First-principles data

When substitutional C on the Si site near the Si<sub>3</sub>N<sub>4</sub> surface covered with SiO<sub>2</sub> (d = 1.8 Å from interface 2 into a-SiO<sub>2</sub>, first shell 1 N / 3 O) is calculated with HSE06 (remark: one site in one model; its depth differs with its charge), the net spin magnetic moment in charge state -1 is 1 μB, the distance from the C atom to its nearest bonded neighbor, O, in the -1 charge state is 1.334 Å, the atomic charge of C in the intrinsic atomic orbital basis, charge state -1 is 0.40 e and the maximum Hirshfeld spin moment on a single atom (C), charge state -1 is 0.55 μB.

When an Al atom (bonded to 4 O at 1.70 to 1.89 Å; 2.9 Å from the defect's centre; 3.2 Å into the amorphous Al2O3 from the interface) at an O vacancy with added 2 H (charge +2; 0.4 Å into the amorphous Al2O3 from the interface) in a stack of amorphous SiO<sub>2</sub> with an amorphous Al<sub>2</sub>O<sub>3</sub> overlayer is calculated with PBEsol ΔSCF on HSE06 geometries (remark: atoms' shifts narrowly missed their lab check; one small model of the interface; includes a wider rearrangement of the stack; the frozen core made Al's shifts 12% off in test molecules), the aluminum 2p binding energy minus its average over the interior of the amorphous Al<sub>2</sub>O<sub>3</sub> lacking the defect is 1.41 eV, the Al 2p initial-state shift with respect to the average binding energy in the interior of the amorphous Al<sub>2</sub>O<sub>3</sub> without the defect is 1.36 eV and the final-state term in ΔE<sub>B</sub>(Al 2p), taking the interior mean of the defect-free amorphous Al<sub>2</sub>O<sub>3</sub> as zero is 0.05 eV.

When a Ga atom (bonded to 4 O; 3.86 Å from the defect) at an O vacancy holding one H (charge +1; as H on metal; the missing O was bonded to 1 In and 2 Ga; nearest metals Ga at 1.8 Å, Ga at 1.9 Å, In at 2.1 Å, Ga at 3.0 Å and Ga at 3.3 Å) in non-crystalline In-Ga oxide of metal composition In:Ga = 1:2 is calculated with HSE06 on r²SCAN geometries (remark: such values missed their lab check; a learned potential made the glass), the quadrupole interaction constant C_Q of the ⁷¹Ga nucleus is -21.6 MHz.

We ran ωB97M-V//r²SCAN+rVV10 on the ligand transfer F* + Al(NMe2)3 → NMe2* + AlF(NMe2)2, which hands NMe2 to the added Al atom (originally bonded to 5 F) on α-AlF3(01-12) with one added AlF3 unit (1.92 nm² cell) (remark: not checked against measurements) and found that its adsorption energy of the unreacted molecule (negative = exothermic) is -2.94 eV and its net reaction energy including product desorption, relative to the separated reactants, for the lowest-energy surface form found is -0.85 eV.